{"compound": "oxygen vacancy near the Al2O3/Ge(001) interface", "system": "lower Ge(001)/Al2O3 interface (no. 2), 0.6 Å into the amorphous Al2O3, site bonded to 1 Al + 2 Ge", "method": "HISS", "remark": "one site in one model; shallow levels aren't counted", "stable charge across the gap of Ge [e]": 0.00}
{"compound": "Ge vacancy defect near the (001) Ge/GeO2 interface", "system": "0.9 Å into the Ge from interface 1, at a site bonded to 2 Ge + 2 O", "method": "DFT-r2SCAN", "remark": "one site in one model; shallow levels aren't counted; the defect moves or rebonds away from this site; includes a wider rearrangement of the stack", "stable charge across the gap of Ge [e]": 0.00}
{"compound": "vacancy on a Si site near the interface of pseudomorphic Ge on (001) Si", "system": "4.8 Å from interface 1 into the Si, bonded to 4 Si atoms", "method": "TASK", "remark": "one site in one model; shallow levels aren't counted", "stable charge across the gap of Ge [e]": -2}
{"compound": "threefold-coordinated Ge (three Ge neighbours) with added OH, close to the interface of HfO2 on Ge(001)", "system": "0.6 Å from the bottom HfO2/Ge(001) interface (interface 2), on the Ge side", "method": "TASK", "remark": "one site in one model; shallow levels aren't counted; a lower structure may be missing; the passivant also bonds to other atoms; a nearby site is lower; a lower state of another sort isn't counted; its depth differs with its charge", "stable charge across the gap of Ge [e]": 0.00}
{"compound": "an O vacancy near the interface of SiO2 on Ge(001)", "system": "0.7 Å into the amorphous SiO2 from interface 2, at a site bonded to 1 Ge + 1 Si", "method": "TASK", "remark": "one site in one model; shallow levels aren't counted", "stable charge across the gap of Ge [e]": 0.00}